Q: What does ωB97X-D3(BJ) give for the gas-phase protonolysis TS for ZnH(C2H5) + H2 → ZnH2 + C2H6 (singlet path)?
A: The length of the breaking Zn–C bond is 2.17 angstrom, the order of the breaking zinc-carbon bond from Mayer analysis is 0.55, the H···H distance (breaking bond) is 1.09 angstrom, the MBO of the breaking H–H bond is 0.36, the r_Zn–H (forming bond) is 1.78 angstrom and the MBO(Zn···H) for the bond being formed is 0.49.